Computed values

We ran r2SCAN+rVV10 on Bi4Te5S in Cm, #8 and found that its particle elongation (Gibbs–Wulff construction) is 1.02.

When CuAu-ordered GaInP2 in P-4m2, #115 is calculated with r2SCAN+rVV10, the particle elongation (Gibbs–Wulff construction) is 1.01, the equilibrium crystal shape (ECS) flatness is 1, the percentage area of the main crystallographic form in the equilibrium habit is 63 %, the weighted surface energy of the Wulff shape is 0.925 J/m^2, the formation energy of a 5 nm nanoparticle is -0.236 eV/atom and the Wadell sphericity of the Wulff polyhedron is 0.93.

When LiGe in I4_1/a, #88 is calculated with r2SCAN+rVV10, the particle elongation (Gibbs–Wulff construction) is 1.18, the equilibrium crystal shape (ECS) flatness is 1, the percentage area of the main crystallographic form in the equilibrium habit is 28 %, the weighted surface energy of the Wulff shape is 0.714 J/m^2, the formation energy of a 5 nm nanoparticle is -0.208 eV/atom and the Wadell sphericity of the Wulff polyhedron is 0.95.

We ran r2SCAN on CrMnSb2 in P-3m1 and found that its particle elongation (Gibbs–Wulff construction) is 1, its equilibrium crystal shape (ECS) flatness is 1.06, its weighted surface energy of the Wulff shape is 0.802 J/m^2, its formation energy of a 5 nm nanoparticle is -0.048 eV/atom and its Wadell sphericity of the Wulff polyhedron is 0.95.